Relaxed structures from a DFT study of Mn on Si's site at the perfect 60° dislocation in Si (Fd-3m)

They can include metastable forms and reference structures, such as a clean host or a free molecule. Learned potentials proposed many of the starting structures, and made any amorphous part.

The defect in the dipole's cell (MnSi575, charge -1, net moment 4 μB), relaxed in r2SCAN:
576
Lattice="18.2425 -18.9558 -1.0481 21.6862 18.9558 0.6063 0 0 15.3992" pbc="T T T"
Si 17.626 -2.764 -0.057
Si 23.818 -0.42 -0.147
Si 25.949 0.428 -0.13
Si 19.821 -16.198 -0.002
Si 15.441 -15.439 0.034
Si 22.104 -15.394 0.016
Si 15.475 -3.601 0.006
Si 22.104 -3.568 -0.025
Si 24.313 -2.751 0.002
Si 15.625 -13.09 0.117
Si 22.274 -13.028 0.066
Si 17.834 -12.256 0.077
Si 24.547 -12.265 0.111
Si 17.883 -9.896 0.099
Si 24.595 -9.871 0.11
Si 20.095 -9.088 0.079
Si 13.493 -6.84 0.139
Si 20.044 -6.726 0.051
Si 26.846 -6.645 0.131
Si 15.636 -5.955 0.083
Si 22.256 -5.93 0.054
Si 11.29 -3.183 0.14
Si 13.531 -9.16 0.165
Si 26.85 -9.072 0.172
Si 29.096 -5.754 0.197
Si 29.104 -3.296 0.159
Si 11.33 -9.894 0.329
Si 10.886 -0.933 0.328
Si 31.54 -2.63 0.356
Si 9.12 -6.15 0.47
Si 38.79 -0.43 0.504
Si 32.235 -0.323 0.456
Si 34.504 0.393 0.517
Si 6.905 -6.796 0.588
Si 9.134 -3.862 0.581
Si 4.975 -2.739 0.749
Si 34.888 2.738 0.676
Si 30.758 3.816 0.867
Si 33.01 6.754 0.864
Si 5.423 -0.404 0.964
Si 7.699 0.315 1.035
Si 1.134 0.418 0.965
Si 30.793 6.105 0.976
Si 8.397 2.623 1.133
Si 28.595 9.85 1.116
Si 10.842 3.29 1.345
Si 10.841 5.744 1.3
Si 26.468 6.742 1.265
Si 13.086 9.058 1.321
Si 26.41 9.08 1.267
Si 24.293 13.072 1.339
Si 29.058 0.852 1.393
Si 28.62 3.109 1.377
Si 17.679 5.908 1.439
Si 24.303 5.927 1.398
Si 13.094 6.632 1.366
Si 19.89 6.706 1.436
Si 19.835 9.069 1.402
Si 15.341 9.857 1.378
Si 22.045 9.877 1.374
Si 22.088 12.236 1.392
Si 15.386 12.251 1.374
Si 17.657 13.015 1.412
Si 24.442 15.424 1.412
Si 15.628 2.723 1.502
Si 17.838 3.543 1.524
Si 24.455 3.578 1.515
Si 17.824 15.382 1.459
Si 20.104 16.186 1.47
Si 22.309 2.741 1.562
Si 13.975 -0.46 1.676
Si 20.535 -0.418 1.744
Si 16.115 0.385 1.67
Si 27.148 -0.325 1.837
Si 22.709 0.399 1.762
Si 16.502 -16.24 1.941
Si 18.743 -15.399 1.929
Si 18.754 -3.571 1.885
Si 14.373 -2.811 1.925
Si 20.939 -2.765 1.878
Si 18.926 -13.041 1.992
Si 21.164 -12.237 1.991
Si 21.216 -9.871 2.004
Si 16.792 -9.101 2.03
Si 23.454 -9.082 2.025
Si 16.734 -6.748 2.009
Si 23.416 -6.705 1.992
Si 18.919 -5.931 1.968
Si 25.65 -5.892 2.034
Si 12.359 -3.908 2.044
Si 25.538 -3.511 1.961
Si 27.779 -2.63 2.027
Si 14.576 -12.267 2.055
Si 14.608 -9.93 2.086
Si 27.974 -9.921 2.116
Si 30.229 -6.621 2.144
Si 12.431 -6.191 2.116
Si 32.517 -5.885 2.248
Si 10.233 -9.165 2.293
Si 32.642 -3.499 2.284
Si 34.984 -2.765 2.346
Si 31.231 0.684 2.326
Si 10.224 -6.865 2.358
Si 35.508 -0.437 2.434
Si 37.769 0.376 2.45
Si 5.859 -5.964 2.536
Si 8.117 -2.951 2.541
Si 5.927 -3.634 2.639
Si 31.759 2.936 2.729
Si 33.961 3.609 2.652
Si 10.841 -0.897 2.775
Si 34.056 5.939 2.758
Si 2.179 -0.392 2.89
Si 4.464 0.415 2.931
Si 8.56 -0.667 2.954
Si 4.948 2.749 2.989
Si 29.713 6.825 2.952
Si 29.694 9.128 3.019
Si 7.294 3.471 3.058
Si 7.419 5.861 3.093
Si 27.544 6.052 3.221
Si 9.707 6.6 3.201
Si 11.961 9.901 3.227
Si 25.317 9.913 3.188
Si 25.342 12.247 3.237
Si 12.153 2.624 3.328
Si 14.287 5.874 3.312
Si 23.196 6.728 3.318
Si 16.481 9.066 3.313
Si 23.137 9.081 3.29
Si 18.718 9.855 3.327
Si 18.766 12.222 3.334
Si 21.003 13.027 3.327
Si 14.404 3.492 3.394
Si 27.631 3.734 3.374
Si 21.012 5.914 3.366
Si 16.523 6.686 3.352
Si 21.177 15.388 3.385
Si 23.415 16.229 3.362
Si 12.688 0.303 3.504
Si 18.994 2.746 3.476
Si 25.553 2.794 3.458
Si 21.175 3.555 3.464
Si 17.221 -0.425 3.64
Si 19.384 0.398 3.64
Si 23.904 -0.397 3.719
Si 26.062 0.48 3.744
Si 19.812 -16.195 3.848
Si 22.106 -3.558 3.826
Si 17.633 -2.768 3.801
Si 15.475 -15.438 3.888
Si 22.095 -15.388 3.864
Si 22.27 -13.025 3.916
Si 17.842 -12.254 3.928
Si 17.888 -9.893 3.949
Si 20.099 -9.086 3.928
Si 20.047 -6.721 3.899
Si 15.638 -5.958 3.939
Si 22.26 -5.925 3.903
Si 15.486 -3.603 3.852
Si 11.216 -2.998 3.854
Si 24.321 -2.744 3.855
Si 15.633 -13.083 3.96
Si 24.543 -12.263 3.959
Si 24.591 -9.873 3.959
Si 13.543 -9.185 4.045
Si 26.847 -9.077 4.022
Si 13.509 -6.874 4.043
Si 26.839 -6.653 3.981
Si 29.09 -5.768 4.044
Si 29.084 -3.32 4
Si 11.337 -9.907 4.184
Si 31.513 -2.654 4.198
Si 32.106 -0.328 4.247
Si 9.132 -6.093 4.31
Si 34.433 0.397 4.337
Si 6.916 -6.749 4.433
Si 9.129 -3.794 4.407
Si 38.805 -0.436 4.363
Si 34.937 2.726 4.542
Si 5.001 -2.741 4.611
Si 30.811 3.783 4.734
Si 33.018 6.74 4.72
Si 1.124 0.422 4.812
Si 30.804 6.082 4.836
Si 5.521 -0.416 4.852
Si 7.868 0.293 4.97
Si 8.428 2.629 4.992
Si 28.597 9.898 4.966
Si 26.419 6.876 5.102
Si 26.388 9.183 5.109
Si 10.855 3.298 5.203
Si 10.847 5.748 5.154
Si 24.297 5.947 5.244
Si 13.097 6.634 5.217
Si 13.087 9.058 5.172
Si 15.343 9.854 5.23
Si 22.048 9.877 5.225
Si 15.39 12.245 5.227
Si 22.091 12.238 5.243
Si 24.3 13.067 5.186
Si 28.732 2.973 5.285
Si 17.679 5.906 5.292
Si 19.892 6.704 5.289
Si 19.837 9.069 5.253
Si 17.66 13.01 5.263
Si 17.829 15.374 5.311
Si 24.458 15.423 5.267
Si 20.105 16.183 5.32
Si 15.624 2.726 5.357
Si 22.301 2.755 5.407
Si 17.843 3.54 5.387
Si 24.443 3.593 5.363
Si 13.845 -0.5 5.502
Si 16.014 0.377 5.51
Si 20.547 -0.414 5.579
Si 22.706 0.411 5.584
Si 18.761 -3.571 5.74
Si 20.943 -2.761 5.731
Si 27.244 -0.324 5.716
Si 16.509 -16.239 5.805
Si 18.749 -15.402 5.789
Si 18.925 -13.042 5.847
Si 21.164 -12.238 5.846
Si 23.415 -6.704 5.843
Si 18.929 -5.93 5.82
Si 12.289 -3.735 5.808
Si 25.541 -3.509 5.812
Si 14.378 -2.81 5.765
Si 14.599 -12.279 5.912
Si 14.63 -9.952 5.946
Si 21.215 -9.87 5.856
Si 16.801 -9.096 5.882
Si 23.454 -9.083 5.877
Si 16.745 -6.742 5.861
Si 12.386 -6.061 5.933
Si 25.65 -5.891 5.885
Si 27.789 -2.643 5.877
Si 27.974 -9.918 5.967
Si 30.229 -6.619 5.995
Si 10.241 -9.14 6.131
Si 32.517 -5.882 6.095
Si 32.642 -3.495 6.129
Si 10.219 -6.837 6.197
Si 34.984 -2.766 6.19
Si 31.378 0.649 6.234
Si 35.479 -0.433 6.257
Si 37.756 0.379 6.288
Si 5.875 -5.944 6.394
Si 8.178 -2.943 6.416
Si 29.097 0.887 6.399
Si 5.971 -3.614 6.504
Si 34.019 3.619 6.513
Si 31.834 2.936 6.59
Si 34.079 5.947 6.613
Si 2.158 -0.394 6.724
Si 4.424 0.424 6.742
Si 4.944 2.753 6.83
Si 29.715 6.859 6.785
Si 8.762 -0.719 6.912
Si 7.292 3.484 6.899
Si 7.417 5.869 6.939
Si 29.701 9.159 6.857
Si 27.507 6.193 7.017
Si 27.58 3.911 7.054
Si 9.706 6.606 7.05
Si 23.142 9.089 7.145
Si 11.961 9.903 7.078
Si 25.315 9.943 7.06
Si 25.35 12.273 7.099
Si 12.152 2.594 7.185
Si 14.396 3.483 7.247
Si 14.284 5.868 7.165
Si 21.021 5.917 7.222
Si 16.52 6.683 7.203
Si 23.204 6.733 7.175
Si 16.479 9.063 7.164
Si 18.717 9.853 7.178
Si 18.765 12.22 7.187
Si 21.002 13.025 7.178
Si 21.17 15.384 7.235
Si 23.405 16.224 7.207
Si 19.026 2.752 7.339
Si 25.582 2.803 7.278
Si 21.219 3.561 7.339
Si 12.752 0.28 7.43
Si 17.228 -0.415 7.461
Si 23.832 -0.396 7.546
Si 19.408 0.403 7.478
Si 25.969 0.451 7.545
Si 17.63 -2.758 7.646
Si 19.821 -16.201 7.705
Si 22.103 -15.396 7.719
Si 15.479 -3.594 7.708
Si 22.11 -3.556 7.677
Si 24.319 -2.734 7.702
Si 15.478 -15.441 7.759
Si 15.635 -13.089 7.826
Si 22.274 -13.03 7.769
Si 17.841 -12.252 7.783
Si 24.546 -12.266 7.812
Si 17.888 -9.892 7.803
Si 24.594 -9.872 7.812
Si 20.099 -9.084 7.781
Si 13.5 -6.83 7.839
Si 20.048 -6.72 7.753
Si 26.844 -6.647 7.831
Si 15.642 -5.948 7.784
Si 22.261 -5.922 7.755
Si 11.294 -3.174 7.84
Si 13.543 -9.149 7.865
Si 26.849 -9.073 7.873
Si 29.096 -5.759 7.896
Si 29.101 -3.305 7.853
Si 11.343 -9.876 8.027
Si 10.887 -0.926 8.029
Si 31.539 -2.643 8.051
Si 9.126 -6.135 8.173
Si 38.791 -0.431 8.217
Si 32.23 -0.337 8.152
Si 34.504 0.387 8.216
Si 6.908 -6.767 8.289
Si 9.137 -3.849 8.282
Si 4.976 -2.74 8.45
Si 34.942 2.724 8.417
Si 30.828 3.849 8.537
Si 33.03 6.773 8.559
Si 5.422 -0.404 8.664
Si 7.698 0.314 8.734
Si 1.135 0.414 8.672
Si 30.815 6.138 8.67
Si 29.052 0.947 8.848
Si 8.394 2.623 8.832
Si 28.597 9.885 8.818
Si 28.657 3.207 8.935
Si 10.839 3.29 9.044
Si 10.841 5.744 9
Si 26.424 6.878 8.971
Si 13.086 9.057 9.022
Si 26.389 9.182 8.974
Si 24.294 13.071 9.045
Si 17.681 5.91 9.141
Si 24.311 5.947 9.102
Si 13.094 6.632 9.066
Si 19.893 6.708 9.139
Si 19.836 9.071 9.104
Si 15.341 9.856 9.08
Si 22.047 9.879 9.077
Si 15.388 12.249 9.078
Si 22.088 12.238 9.093
Si 17.659 13.014 9.115
Si 24.443 15.423 9.114
Si 15.63 2.726 9.205
Si 17.84 3.546 9.23
Si 24.562 3.601 9.24
Si 17.825 15.381 9.165
Si 20.105 16.185 9.174
Si 22.389 2.767 9.286
Si 13.976 -0.455 9.379
Si 16.116 0.389 9.374
Si 20.566 -0.4 9.451
Si 27.212 -0.274 9.485
Si 22.752 0.421 9.472
Si 18.752 -15.399 9.642
Si 18.764 -3.561 9.587
Si 14.376 -2.805 9.627
Si 20.951 -2.75 9.582
Si 16.514 -16.243 9.667
Si 18.93 -13.039 9.697
Si 21.168 -12.233 9.694
Si 21.221 -9.865 9.706
Si 16.792 -9.098 9.733
Si 23.459 -9.073 9.726
Si 16.738 -6.744 9.711
Si 23.425 -6.692 9.692
Si 18.924 -5.923 9.67
Si 25.66 -5.873 9.733
Si 12.363 -3.899 9.745
Si 25.557 -3.484 9.658
Si 27.798 -2.597 9.715
Si 14.571 -12.268 9.757
Si 14.607 -9.931 9.788
Si 27.974 -9.92 9.817
Si 30.228 -6.62 9.845
Si 12.439 -6.18 9.816
Si 32.515 -5.883 9.95
Si 10.248 -9.141 9.989
Si 32.636 -3.496 9.988
Si 34.978 -2.765 10.049
Si 31.17 0.717 9.958
Si 10.234 -6.845 10.059
Si 35.483 -0.433 10.149
Si 5.858 -5.958 10.244
Si 8.116 -2.948 10.244
Si 37.755 0.377 10.158
Si 5.926 -3.63 10.343
Si 31.725 2.945 10.432
Si 33.939 3.609 10.355
Si 10.839 -0.895 10.475
Si 34.049 5.936 10.457
Si 2.182 -0.395 10.596
Si 4.466 0.413 10.634
Si 29.74 6.887 10.641
Si 8.559 -0.665 10.655
Si 4.95 2.748 10.691
Si 29.712 9.177 10.716
Si 7.295 3.47 10.759
Si 7.42 5.86 10.794
Si 27.549 6.197 10.872
Si 9.707 6.601 10.901
Si 11.961 9.902 10.928
Si 25.313 9.929 10.924
Si 12.149 2.624 11.026
Si 27.851 3.938 10.959
Si 14.286 5.874 11.012
Si 23.199 6.729 11.026
Si 16.48 9.066 11.014
Si 23.138 9.083 10.995
Si 18.718 9.855 11.028
Si 18.767 12.222 11.037
Si 25.34 12.259 10.956
Si 21.004 13.027 11.03
Si 14.399 3.492 11.092
Si 21.016 5.916 11.07
Si 16.522 6.687 11.052
Si 21.177 15.386 11.087
Si 23.417 16.225 11.068
Si 12.686 0.304 11.204
Si 19.011 2.747 11.174
Si 25.757 2.88 11.212
Si 21.199 3.558 11.164
Si 17.226 -0.426 11.339
Si 19.393 0.399 11.34
Si 23.985 -0.345 11.425
Si 26.176 0.544 11.437
Si 22.132 -3.529 11.526
Si 17.631 -2.771 11.501
Si 19.822 -16.196 11.554
Si 15.447 -15.437 11.596
Si 22.101 -15.387 11.567
Si 22.274 -13.023 11.617
Si 17.838 -12.251 11.628
Si 17.89 -9.889 11.649
Si 20.103 -9.076 11.628
Si 20.058 -6.708 11.599
Si 15.628 -5.97 11.64
Si 22.274 -5.903 11.603
Si 15.483 -3.611 11.552
Si 11.215 -2.998 11.555
Si 24.356 -2.706 11.557
Si 15.626 -13.082 11.662
Si 24.545 -12.26 11.659
Si 24.595 -9.868 11.659
Si 13.515 -9.212 11.744
Si 26.849 -9.071 11.722
Si 13.497 -6.894 11.743
Si 26.842 -6.645 11.68
Si 29.09 -5.76 11.742
Si 29.091 -3.308 11.692
Si 11.302 -9.953 11.879
Si 31.5 -2.636 11.893
Si 32.009 -0.289 11.93
Si 9.132 -6.094 12.013
Si 34.369 0.411 12.035
Si 6.916 -6.752 12.138
Si 9.128 -3.795 12.109
Si 38.8 -0.437 12.064
Si 5.001 -2.742 12.316
Si 34.894 2.737 12.255
Si 30.465 3.651 12.322
Si 32.954 6.679 12.41
Si 1.122 0.423 12.513
Si 30.73 5.971 12.506
Si 5.524 -0.417 12.555
Si 7.869 0.293 12.673
Si 8.429 2.628 12.693
Si 28.601 9.896 12.672
Mn 28.348 2.479 12.757
Si 26.447 6.837 12.837
Si 26.402 9.154 12.829
Si 10.854 3.297 12.903
Si 10.847 5.748 12.854
Si 24.309 5.945 12.947
Si 13.097 6.634 12.917
Si 13.087 9.059 12.872
Si 15.341 9.856 12.93
Si 22.047 9.876 12.928
Si 15.387 12.247 12.928
Si 22.09 12.237 12.945
Si 24.3 13.065 12.904
Si 15.618 2.722 13.05
Si 17.677 5.904 12.991
Si 19.89 6.703 12.99
Si 19.836 9.068 12.955
Si 17.658 13.01 12.964
Si 17.825 15.374 13.012
Si 24.459 15.421 12.976
Si 20.102 16.182 13.021
Si 22.338 2.759 13.097
Si 17.837 3.537 13.075
Si 24.494 3.593 13.069
Si 13.842 -0.507 13.199
Si 16.01 0.373 13.205
Si 20.566 -0.411 13.272
Si 22.733 0.416 13.28
Si 18.764 -3.57 13.437
Si 20.949 -2.759 13.428
Si 16.5 -16.238 13.499
Si 18.744 -15.399 13.485
Si 18.925 -13.04 13.544
Si 21.166 -12.234 13.543
Si 23.426 -6.691 13.542
Si 18.928 -5.929 13.519
Si 12.284 -3.747 13.507
Si 25.565 -3.481 13.514
Si 14.372 -2.818 13.463
Si 27.306 -0.259 13.464
Si 14.578 -12.282 13.606
Si 14.62 -9.957 13.644
Si 21.22 -9.865 13.554
Si 16.793 -9.099 13.58
Si 23.459 -9.074 13.575
Si 16.743 -6.744 13.559
Si 12.377 -6.075 13.632
Si 25.663 -5.872 13.585
Si 27.821 -2.606 13.575
Si 27.975 -9.916 13.666
Si 30.227 -6.613 13.694
Si 10.225 -9.169 13.829
Si 32.513 -5.872 13.793
Si 32.634 -3.48 13.826
Si 10.211 -6.861 13.895
Si 34.977 -2.759 13.887
Si 35.453 -0.423 13.943
Si 37.74 0.381 13.98
Si 31.338 0.677 13.96
Si 5.875 -5.952 14.1
Si 8.177 -2.947 14.118
Si 5.97 -3.621 14.207
Si 31.652 2.98 14.221
Si 33.889 3.632 14.186
Si 34.051 5.946 14.307
Si 2.16 -0.391 14.422
Si 4.426 0.426 14.442
Si 29.101 0.908 14.429
Si 4.95 2.754 14.531
Si 29.7 6.8 14.471
Si 8.761 -0.722 14.614
Si 7.296 3.485 14.599
Si 7.419 5.871 14.638
Si 29.69 9.11 14.553
Si 27.545 5.987 14.696
Si 9.708 6.607 14.749
Si 27.665 3.65 14.756
Si 23.143 9.083 14.844
Si 11.961 9.907 14.777
Si 25.328 9.91 14.776
Si 25.356 12.249 14.809
Si 12.152 2.591 14.884
Si 14.395 3.48 14.944
Si 14.283 5.865 14.864
Si 21.02 5.913 14.919
Si 16.517 6.682 14.901
Si 23.205 6.729 14.874
Si 16.477 9.061 14.863
Si 18.714 9.852 14.877
Si 18.763 12.219 14.886
Si 20.999 13.024 14.878
Si 21.169 15.383 14.933
Si 23.402 16.229 14.907
Si 19.011 2.746 15.021
Si 25.561 2.774 15.011
Si 21.199 3.554 15.011
Si 12.75 0.275 15.127
Si 17.224 -0.42 15.152
Si 19.403 0.398 15.166
